B3LYP-D4/C-PCM run on intermediate in the aqueous oxidation of the Si-H bond of Si(SiH3)2(OH)-H (a cluster model of silicon) by HO2⁻, 3 further explicit waters, etchant at 1 mol/L, multistep oxidation; at this point: adduct finished: Si-H distance (bond to the leaving group) = 1.493 Å
ωB97X-D3(BJ) run on abstraction transition state of SiH2I2(g) + Cl(g) → SiHI2(g) + HCl(g), doublet path finished: Si-H distance (breaking bond) = 1.48 Å, Si-H Mayer bond order (breaking bond) = 0.92, Cl-H distance (forming bond) = 2.67 Å, Cl-H Mayer bond order (forming bond) = 0.02
ωB97X-D3(BJ) run on reactant-complex minimum on the gas-phase potential energy surface for the oxidative addition CuI + SiH2Cl2 → CuH(SiHCl2)I, singlet finished: Si-H distance (bond that the reaction breaks) = 1.47 Å, Si-H Mayer bond order (bond that the reaction breaks) = 0.95, Cu-Si distance (bond that the reaction forms) = 2.89 Å, Cu-Si Mayer bond order (bond that the reaction forms) = 0.09, Cu-H distance (bond that the reaction forms) = 3.03 Å, Cu-H Mayer bond order (bond that the reaction forms) = 0.00
ωB97X-D3(BJ) run on transition state for the oxidative addition reaction RhCl(CO) + SiH4 → RhH(SiH3)Cl(CO) in the gas phase, triplet path finished: Si-H distance (breaking bond) = 3.57 Å, Si-H Mayer bond order (breaking bond) = 0.00, Rh-Si distance (forming bond) = 2.32 Å, Rh-Si Mayer bond order (forming bond) = 0.96, Rh-H distance (forming bond) = 1.67 Å, Rh-H Mayer bond order (forming bond) = 0.82
ωB97X-D3(BJ) run on transition state for the gas-phase silylation reaction SiH2Cl2 + Si2Cl6 → SiHCl2SiCl3 + SiHCl3, singlet path finished: Si-H distance (forming bond) = 1.57 Å, Si-H Mayer bond order (forming bond) = 0.49
B3LYP-D4/C-PCM run on intermediate in the aqueous cleavage of the Si-H bond of Si(OSiH3)3-H (a cluster model of silicon's native oxide) by HO2⁻ (keeping its O-O bond), 3 further explicit waters, etchant at 1 mol/L, associative path; at this point: adduct finished: Si-H distance (bond to the leaving group) = 1.486 Å
ωB97X-D3(BJ) run on gaseous SiH3Me⁺, doublet, cation of: methylsilane finished: Si-H distance (center to ligand) = 1.470 Å, Si-C distance = 2.235 Å, smallest C-Si-H angle = 97 degrees, largest C-Si-H angle = 98 degrees, H-Si-H angle = 118 degrees
ωB97X-D3(BJ) run on gas-phase insertion SiH(N(CH3)2)3 + SiH2 → CH3N(CH3)Si(N(CH3)2)(SiH3)N(CH3)CH3 finished: Si-H distance (broken bond, in the product) = 3.20 Å, Si-H Mayer bond order (broken bond, in the product) = 0.00, Si-Si distance (new bond in the product) = 2.34 Å, Si-Si Mayer bond order (new bond in the product) = 0.95, Si-H distance (new bond in the product) = 1.49 Å, Si-H Mayer bond order (new bond in the product) = 0.94
ωB97X-D3(BJ) run on gaseous SiH(NHtBu), name: (tert-butylamido)hydridosilicon finished: Si-H distance (center to ligand) = 1.531 Å, Si-N distance = 1.707 Å, H-Si-N angle = 93 degrees
B3LYP-D4/C-PCM run on intermediate in the aqueous cleavage of the Si-H bond of Si(SiH3)2F-H (a cluster model of silicon) by water, 3 further explicit waters, in pure water, associative path; at this point: adduct finished: Si-H distance (bond to the leaving group) = 1.488 Å, Si-O distance (new bond) = 1.912 Å, angle between the new bond and the bond to the leaving group = 85 degrees
B3LYP-D4/C-PCM run on second transition state in the aqueous oxidation of the Si-H bond of SiH2(SiH3)-H (a cluster model of silicon) by HO2⁻, 3 further explicit waters, etchant at 1 mol/L, multistep oxidation; at this point: H-O forms, Si-H breaks, O-O breaks and H transfer finished: Si-H distance (bond to the leaving group) = 1.629 Å, magnitude of the imaginary frequency = 668 cm-1
ωB97X-D3(BJ) run on the gas-phase reaction Si(CH3)3(OCH3) + SiH(OSiH3)3 → SiH(CH3)3 + Si(OCH3)(OSiH3)3, second reactant: a molecular model of a hydride; surface modeled: silica finished: Si-H distance (new bond in the first product) = 1.49 Å, Si-H Mayer bond order (new bond in the first product) = 0.94, Hirshfeld charge on the Si in the first product = 0.36 e, Si-O distance (new bond in the second product) = 1.62 Å, Si-O Mayer bond order (new bond in the second product) = 1.24, Hirshfeld charge on the Si at the reaction site in the second product = 0.60 e
B3LYP-D4/C-PCM run on the first transition state in the aqueous cleavage of the Si-H bond of SiH(SiH3)2-H (a cluster model of silicon) by HF2⁻, 6 further explicit waters, etchant at 1 mol/L, associative path; at this point: Si-F forms finished: Si-H distance (bond to the leaving group) = 1.486 Å, magnitude of the imaginary frequency = 95 cm-1, Si-F distance (forming bond) = 2.211 Å, angle between the forming bond and the bond to the leaving group = 81 degrees
B3LYP-D4/C-PCM run on intermediate in the aqueous cleavage of the Si-H bond of Si(OSiH3)3-H (a cluster model of silicon's native oxide) by water (helped by ethylenediamine), 3 further explicit waters, etchant at 1 mol/L, associative path; at this point: adduct finished: Si-H distance (bond to the leaving group) = 1.489 Å
ωB97X-D3(BJ) run on the gas-phase protolysis SiH2Cl2 + (CH3)2NNH2 → SiHCl2NHN(CH3)2 + H2 finished: Si-H distance (reacting bond in the first reactant) = 1.47 Å, Si-H Mayer bond order (reacting bond in the first reactant) = 0.94, Hirshfeld charge on the Si in the first reactant = 0.35 e, H-N distance (reacting bond in the second reactant) = 1.01 Å, H-N Mayer bond order (reacting bond in the second reactant) = 0.99
ωB97X-D3(BJ) run on oxidative addition IrH(CO)3(g) + SiH4(g) → IrH2(SiH3)(CO)3(g) finished: Si-H distance (broken bond, in the product) = 2.61 Å, Si-H Mayer bond order (broken bond, in the product) = 0.11, Ir-Si distance (new bond in the product) = 2.41 Å, Ir-Si Mayer bond order (new bond in the product) = 0.73, Ir-H distance (new bond in the product) = 1.62 Å, Ir-H Mayer bond order (new bond in the product) = 0.75